DFT results

[r2SCAN] PrAgAs2 (space group #62): E_form = -0.91 eV atom⁻¹
[r2SCAN+rVV10] LiWO3(OH)·H2O (space group #1): E_form = -1.76 eV atom⁻¹
[r2SCAN] CaMn2Sb2 (space group P-3m1): E_form = -0.64 eV atom⁻¹
[r2SCAN] MgRh2Zn (space group #225): E_form = -0.45 eV atom⁻¹
[r2SCAN] SrPt2B2 (space group #139): E_form = -0.42 eV atom⁻¹
[PBEsol] Ti2FeRu (space group Fm-3m): E_form = -0.58 eV atom⁻¹
[r2SCAN] NaCdF3 (space group #161): E_form = -2.66 eV atom⁻¹
[r2SCAN] Rb4Ba5W7O28 (space group #3): E_form = -2.67 eV atom⁻¹
[r2SCAN] CuNiS4 (space group #14): E_form = -0.30 eV atom⁻¹
[r2SCAN+D4] HgI2 (space group #164): E_form = -0.30 eV atom⁻¹; vs measured: HgI2 (tetragonal, P42/nmc): formation enthalpy -105.4 kJ/mol, or -0.3641 eV/atom (298 K)
[r2SCAN] HgHf(BO3)2 (space group #148): E_form = -2.50 eV atom⁻¹
[r2SCAN+rVV10] YMgTl (space group P-62m): E_form = -0.46 eV atom⁻¹
[r2SCAN+rVV10] Li2SnI6 (space group P-31m): E_form = -0.82 eV atom⁻¹
[r2SCAN] Sc2CS (space group #166): E_form = -1.55 eV atom⁻¹
[r2SCAN] Pd3InH (space group #221): E_form = -0.47 eV atom⁻¹
[r2SCAN+rVV10] Ra2NiCl6 (space group #225): E_form = -2.37 eV atom⁻¹
[r2SCAN] Hf3Tc3ZnGe2 (space group P-62m): E_form = -0.54 eV atom⁻¹
[r2SCAN+rVV10] GaAsO4 (space group P21/c): E_form = -1.71 eV atom⁻¹; vs measured: GaAsO4 (P3121): formation enthalpy -240.6 kcal/mol, or -1.739 eV/atom (298 K)
[HSE06] NaAuTe (space group #63): E_form = -0.61 eV atom⁻¹
[r2SCAN+rVV10] Sr(NO3)2 (space group #205): E_form = -1.23 eV atom⁻¹; vs measured: formation enthalpy -975.9 kJ/mol, or -1.124 eV/atom (298 K)
[r2SCAN+rVV10] CaLaOs4B4 (space group #123): E_form = -0.33 eV atom⁻¹
[PBEsol] Li3Au2Ga3 (space group #115): E_form = -0.46 eV atom⁻¹
[r2SCAN+rVV10] KYI3 (space group #182): E_form = -1.49 eV atom⁻¹
[r2SCANh] SrHgSeS (space group Cm): E_form = -1.31 eV atom⁻¹
[r2SCAN] Cs3MgH4F (space group #140): E_form = -0.89 eV atom⁻¹
[r2SCAN] Mg2Rh5GaB2 (space group #127): E_form = -0.71 eV atom⁻¹
[r2SCAN+rVV10] Na3Br (space group #129): E_form = -0.83 eV atom⁻¹
[HSE06] Cs2BiNb5O15 (space group #100): E_form = -2.51 eV atom⁻¹
[r2SCAN] Na9NS3 (space group #221): E_form = -0.81 eV atom⁻¹
[r2SCAN] Ni5GaAs (space group P4/mmm): E_form = -0.28 eV atom⁻¹
[PBE] YHBr (space group R-3m): E_form = -1.28 eV atom⁻¹
[r2SCAN] CdGe(PO4)2 (space group #12): E_form = -2.11 eV atom⁻¹